* TaZrN<sub>2</sub> (space group P-6m2, hexagonal): LAK V/N 11.6 Å^3/atom
* Pt<sub>2</sub>Ni<sub>2</sub>SiGe<sub>3</sub> (space group Pm, monoclinic), uniaxially strained by +1.2% along [010]: DFT (PBE) maximum first-shell Si–neighbour separation r<sub>max</sub> 2.943 Å, mean lateral strain ε<sub>lat</sub> -0.445 %
* NaAgCl<sub>2</sub> (space group P-3m1, trigonal), (0001) biaxial strain, ε = -1.5%: DFT-LDA energy difference ΔE with respect to the unstrained lattice 1.020 meV atom⁻¹, average in-plane stress (tensile positive) -0.508 GPa
* Lu<sub>2</sub>F<sub>3</sub>Cl<sub>3</sub> (space group P-6m2, hexagonal): DFT (PBEsol) CBM effective mass 0.99 mₑ
* LaLuO3 (space group P3m1), -0.8% uniaxial strain along [0001]: DFT (PBE) a 3.771 Å, c-axis length 5.948 Å, ρ 8.204 g/cm^3, maximum first-shell O–neighbour separation r<sub>max</sub> 3.114 Å, mean lateral strain ε<sub>lat</sub> 0.182 %
* Cd<sub>5</sub>HgS<sub>2</sub>Se<sub>4</sub> (space group P3m1, trigonal): HSE06@PBE computed minimum direct band gap 1.044 eV
* TeSe<sub>5</sub> (space group P1, triclinic): DFT (PBEsol) (remark: without LO-TO splitting) ω<sub>max</sub>(Γ) 205 cm⁻¹
* monoclinic WMoP3N (space group Cm): BLYP mean density of states in a window of roughly ±0.2 eV centred on E<sub>F</sub> 0.194 states/eV per atom
* Eu<sub>3</sub>GaO (space group Pm-3m, cubic), uniaxially strained by +3% along [111]: DFT (PBE) a 4.976 Å, ρ 7.305 g/cm^3, mean NN distance 2.685 Å, smallest first-neighbour distance of europium 2.488 Å, maximum first-shell Eu–neighbour separation r<sub>max</sub> 2.488 Å, mean lateral strain ε<sub>lat</sub> -0.757 %
* GdAu6In6 (space group C2/m): PBE+U magnetic moment 0.00 Bohr magnetons per atom
* scheelite-type KO<sub>4</sub>I: HSE06@PBE computed E<sub>gap</sub> 4.45 eV
* GeSi<sub>3</sub>O<sub>8</sub> (space group P3, trigonal), (11-20) biaxial strain, ε = -2%: DFT (PBEsol) CBM effective mass 0.62 mₑ
* 2H-CuInO<sub>2</sub>: HSE03 computed minimum direct band gap 2.152 eV
* Mg8S3Se5 (space group R3m): TPSS computed minimum direct band gap 2.921 eV
* Sb<sub>2</sub>GaP<sub>3</sub> (space group Imm2, orthorhombic), constrained to the In<sub>2</sub>GaP<sub>3</sub> lattice: DFT (PBEsol) mean density of states in a window of roughly ±0.2 eV centred on E<sub>F</sub> 0.543 states/eV per atom
* Hf<sub>3</sub>NbO<sub>8</sub> (space group Pm-3m, cubic), at a pressure of 1.5 GPa: DFT (PBE) (remark: doubtful: the average over energy may be far from the value at the Fermi level itself, and can even change the other way) mean density of states in a window of roughly ±0.4 eV centred on E<sub>F</sub> 0.328 states/eV per atom
* α-Ga<sub>2</sub>O<sub>3</sub>, uniaxially strained by +1% along [0001]: HSE06@PBE computed minimum direct band gap 4.529 eV [measured: unstrained Ga2O3 (corundum, R-3c): smallest direct gap = 5.32 eV]
* BaCaTi<sub>2</sub>O<sub>6</sub> (space group Imm2, orthorhombic), (100) biaxial strain, ε = -1%: DFT (PBEsol) V/N 12.0 Å^3/atom
* TaVO<sub>5</sub> (space group Pm, monoclinic), at a pressure of 5 GPa: DFT (PBE) (remark: doubtful) CBM effective mass 0.82 mₑ
* La<sub>3</sub>TiSc<sub>2</sub>O<sub>9</sub> (space group Cmmm, orthorhombic), constrained to the La<sub>3</sub>TiAl<sub>2</sub>O<sub>9</sub> lattice: r2SCAN meta-GGA mean density of states in a window of roughly ±0.4 eV centred on E<sub>F</sub> 0.323 states/eV per atom
* SrGa<sub>2</sub>TiO<sub>6</sub> (space group R32, rhombohedral), constrained to the SrAl<sub>2</sub>TiO<sub>6</sub> lattice: r2SCAN meta-GGA CBM effective mass 1.17 mₑ
* La<sub>9</sub>Y<sub>2</sub>Fe<sub>4</sub>In<sub>9</sub> (space group Cmmm, orthorhombic): DFT (PBE) V/N 26.9 Å^3/atom
* Sc<sub>4</sub>HfZrO<sub>10</sub> (space group Amm2, orthorhombic), (001) biaxial strain, ε = -1.5%: DFT (PBEsol) energy difference ΔE with respect to the unstrained lattice 5.992 meV atom⁻¹, average in-plane stress (tensile positive) -4.592 GPa
* AlN: r²SCAN+D3(BJ) static dielectric constant 8.1 [measured: static permittivity = 8.5 (hexagonal)]